[r2SCAN] hexagonal ScRuGe (space group P-62m), (11-20) surface plane, Sc termination above 3 Ge: vacuum work function = 4.30 eV